freestanding ZrO<sub>2</sub> membrane with (001) faces and 6 cation layers, derived from the polar oIII polymorph (Pca2_1), polar axis c, 1×2 cell, with 2 × (OH⁻ added on the positive face and H⁺ added on the negative face), doped with 1 N for O and 1 F for O per 53 Å² cell, dopants in the outermost cation layer at the polarization's negative face by r²SCAN+rVV10 (remark: not checked against measurements) -> solution energy (taking up HF and NH3 and giving off H2O) 0.154 eV per N
free-standing (110)-cut membrane of rutile-structured TiO<sub>2</sub> (P42/mnm) comprising 6 cationic layers, (2×1) slab cell, clean, 2 N-for-O substitution and 1 V_O per 38 Å² surface unit cell, dopants in the subsurface cation layer (second from the surface) by PBEsol on r²SCAN+rVV10 geometries (remark: not checked against measurements) -> solution energy (taking up NH3 and giving off H2O) 2.627 eV per N, change on doping in the vacuum-level step (face near the dopants minus far face) -0.87 eV
freestanding HfO<sub>2</sub> membrane with (010) faces and 6 cation layers, derived from the polar oIII polymorph (Pca2_1), polar axis c, 2×1 cell, bare, doped with 2 N for O and 1 O vacancy per 53 Å² cell, dopants in the outermost cation layer at the face with the higher vacuum level before doping by r²SCAN+rVV10 (remark: not checked against measurements) -> solution energy (taking up NH3 and giving off H2O) 2.716 eV per N, change on doping in the vacuum-level step (face with the higher vacuum level before doping minus face with the lower vacuum level before doping) -0.33 eV
slab model of the antipolar orthorhombic Pbca Hf<sub>0.5</sub>Zr<sub>0.5</sub>O<sub>2</sub> (001) surface (free-standing, 6 cation layers), indexed on a 10.0 × 5.2 × 5.1 Å cell, Hf and Zr in alternate planes, bare, doped with 2 N for O and 1 O vacancy per 53 Å² cell, dopants in the middle layers by LDA on r²SCAN+rVV10 geometries (remark: not checked against measurements; the doped film is only metastable; includes a lasting rearrangement of the host; includes a rearrangement of a face) -> solution energy (taking up NH3 and giving off H2O) 3.034 eV per N, magnitude of the change on doping in the vacuum-level step 0.44 eV